Computed values

Calculations on SiI4 adsorbed on the Si-terminated TaSi2(10-12) surface with rev-vdW-DF2 (remark: some starts fell apart, so it may be short-lived) yield a vibrational zero-point energy change accompanying adsorption of 0.01 eV, a q_ads (Bader) of -0.10 e, a change in work function due to adsorption of one adsorbate per 1.53 nm² of -0.39 eV and a highest unscaled harmonic adsorbate frequency ω_max of 381 cm^-1.

Calculations on CO adsorbed on Rh(111) with rev-vdW-DF2 yield a vibrational zero-point energy change accompanying adsorption of 0.05 eV, a q_ads (Bader) of -0.33 e, a change in work function due to adsorption of one adsorbate per 1.01 nm² of 0.34 eV and a highest unscaled harmonic adsorbate frequency ω_max of 1731 cm^-1.

With rev-vdW-DF2, we obtain for SiHCl3 adsorbed on the Si-terminated TiSi(210) surface (b < c < a) (remark: some starts fell apart, so it may be short-lived) a vibrational zero-point energy change accompanying adsorption of -0.03 eV, a q_ads (Bader) of -0.89 e, a change in work function due to adsorption of one adsorbate per 0.97 nm² of 0.43 eV and a highest unscaled harmonic adsorbate frequency ω_max of 1474 cm^-1.

Calculations on adsorbed I2 on Si-terminated tetragonal WSi2(112) with rev-vdW-DF2 (remark: some starts fell apart, so it may be short-lived) yield a vibrational zero-point energy change accompanying adsorption of 0.01 eV, a q_ads (Bader) of -0.39 e, a change in work function due to adsorption of one adsorbate per 1.24 nm² of 0.97 eV and a highest unscaled harmonic adsorbate frequency ω_max of 133 cm^-1.

Calculations on SiH2F2 adsorbed on Si-terminated tetragonal MoSi2(112) with rev-vdW-DF2 yield a vibrational zero-point energy change accompanying adsorption of 0.01 eV, a q_ads (Bader) of -0.05 e, a change in work function due to adsorption of one adsorbate per 1.24 nm² of 0.28 eV and a highest unscaled harmonic adsorbate frequency ω_max of 2210 cm^-1.

With rev-vdW-DF2, we obtain for TiCl3 adsorbed on Si/Ti-terminated C54-TiSi2(131) (axes a < b < c) a vibrational zero-point energy change accompanying adsorption of 0.03 eV, a q_ads (Bader) of -0.28 e, a change in work function due to adsorption of one adsorbate per 1.11 nm² of 0.54 eV and a highest unscaled harmonic adsorbate frequency ω_max of 404 cm^-1.

Calculations on Al(N(CH3)2)3 adsorbed on Al-terminated Al3Ta(110) with rev-vdW-DF2 yield a vibrational zero-point energy change accompanying adsorption of 0.04 eV, a q_ads (Bader) of -0.80 e, a change in work function due to adsorption of one adsorbate per 1.86 nm² of -0.45 eV and a highest unscaled harmonic adsorbate frequency ω_max of 3004 cm^-1.

With rev-vdW-DF2, we obtain for Al/Ir-terminated IrAl(110) with adsorbed Al(CH3)Cl2 a vibrational zero-point energy change accompanying adsorption of 0.01 eV, a q_ads (Bader) of -0.01 e, a change in work function due to adsorption of one adsorbate per 1.02 nm² of 0.07 eV and a highest unscaled harmonic adsorbate frequency ω_max of 3015 cm^-1.

With rev-vdW-DF2, we obtain for Al(CH3CH(CH2)CH3)Cl2 fragment on the aluminum/Co-terminated CoAl(110) surface (remark: some starts fell apart, so it may be short-lived) a vibrational zero-point energy change accompanying adsorption of -0.06 eV, a q_ads (Bader) of -0.08 e, a change in work function due to adsorption of one adsorbate per 0.91 nm² of 0.02 eV and a highest unscaled harmonic adsorbate frequency ω_max of 2995 cm^-1.

With rev-vdW-DF2, we obtain for SiH3F adsorbed on the Si-terminated NiSi2(111) surface a vibrational zero-point energy change accompanying adsorption of 0.02 eV, a q_ads (Bader) of -0.04 e, a change in work function due to adsorption of one adsorbate per 1.15 nm² of 0.37 eV and a highest unscaled harmonic adsorbate frequency ω_max of 2164 cm^-1.

With rev-vdW-DF2, we obtain for Mo(321) with adsorbed NH3 a vibrational zero-point energy change accompanying adsorption of 0.09 eV, a q_ads (Bader) of 0.05 e, a change in work function due to adsorption of one adsorbate per 1.11 nm² of -0.70 eV and a highest unscaled harmonic adsorbate frequency ω_max of 3431 cm^-1.

With rev-vdW-DF2, we obtain for N/Ti-terminated TiN(100) with adsorbed O2 a vibrational zero-point energy change accompanying adsorption of 0.06 eV, a q_ads (Bader) of -1.05 e, a change in work function due to adsorption of one adsorbate per 1.07 nm² of 0.83 eV and a highest unscaled harmonic adsorbate frequency ω_max of 845 cm^-1.